DFT results

clinoenstatite (magnesium metasilicate), Cl_O, 4e site (0.13, 0.02, 0.74) by HSE (remark: further charges may be stable) -> transition level above valence band (+1/-1) 5.38 eV, transition level below conduction band (+1/-1) 1.35 eV
wurtz-stannite Li2CdSnS4, V_Li by HSE (remark: further charges may be stable) -> transition level above valence band (+3/+1) 0.41 eV, transition level below conduction band (+3/+1) 2.66 eV, transition level above valence band (+1/-1) 0.65 eV, transition level below conduction band (+1/-1) 2.42 eV
ZnInGeAs3 (Cm), O_As, on the 2a site, fractional coordinates 0.83, 0, 0.6 by HSE -> transition level above valence band (+1/0) 0.30 eV, transition level below conduction band (+1/0) 0.00 eV
Cu3In2GaSe6 (C2), Ni_Cu, direct coordinates 0.17 0.5 0.33, Wyckoff symbol 4c by r²SCAN with HSE06 band edges -> transition level above valence band (+1/0) 0.66 eV, transition level below conduction band (+1/0) 0.29 eV